First-principles data

* GeSn5N8 in F-43m, #216: DFT-LDA (remark: doubtful) directionally averaged hole effective mass (harmonic mean) 0.762 mₑ
* SrSiS2F2 in Pmn21: rev-vdW-DF2 (remark: doubtful) directionally averaged hole effective mass (harmonic mean) 4.319 mₑ
* HfZrTi2S8 in P3m1, #156: optB88-vdW (remark: doubtful: the gap is so narrow that the bands may be inverted) directionally averaged hole effective mass (harmonic mean) 0.745 mₑ
* SD-Li2PNO2, +2% isotropic strain within the (010) plane: r2SCAN meta-GGA (remark: doubtful) directionally averaged hole effective mass (harmonic mean) 6.822 mₑ
* GaIn2BN4 in P3m1, #156: DFT (PBEsol) directionally averaged hole effective mass (harmonic mean) 0.244 mₑ
* Ga2InP3 in P3m1, -1.5% biaxial strain in the (0001) plane: DFT (PBEsol) directionally averaged hole effective mass (harmonic mean) 0.212 mₑ
* Ge4SSe2Te in Pm: DFT (PBEsol) directionally averaged hole effective mass (harmonic mean) 0.307 mₑ
* InGa4Sb5 in Cm, #8: r2SCAN meta-GGA (remark: doubtful: the gap is so narrow that the bands may be inverted) directionally averaged hole effective mass (harmonic mean) 0.045 mₑ
* GeSi3O8 in P3: DFT (PBEsol) directionally averaged hole effective mass (harmonic mean) 1.905 mₑ
* Cd3MnTe4 in Pmm2, #25, +1.5% isotropic strain within the (001) plane: r2SCAN+rVV10 directionally averaged hole effective mass (harmonic mean) 0.299 mₑ, largest atomic spin magnetic moment 4.405 μB
* Y6ScGaN8 in C2/m, #12, under uniaxial strain of +1% in the [001] direction, other dimensions fixed: DFT (PBE) directionally averaged hole effective mass (harmonic mean) 0.404 mₑ, E_strained − E_unstrained 1.144 meV atom⁻¹, axial stress under uniaxial loading (tensile positive) 2.812 GPa
* SnS2 in Fd-3m, #227: DFT-LDA (remark: doubtful) directionally averaged hole effective mass (harmonic mean) 0.974 mₑ
* α-Ga2O3, +0.5% isotropic strain within the (0001) plane: DFT (PBE) directionally averaged hole effective mass (harmonic mean) 1.465 mₑ, E_strained − E_unstrained 0.576 meV atom⁻¹, mean in-plane stress σ∥ (positive = tensile) 2.107 GPa
* BaCl2 in Pnma, -2.25% biaxial strain in the (100) plane: rSCAN directionally averaged hole effective mass (harmonic mean) 1.268 mₑ
* Cu3TeS3Cl in R3m, #160: LAK (remark: doubtful) directionally averaged hole effective mass (harmonic mean) 1.025 mₑ
* InBiSb4Se6Te3, sheet: DFT (PBEsol) directionally averaged hole effective mass (harmonic mean) 0.523 mₑ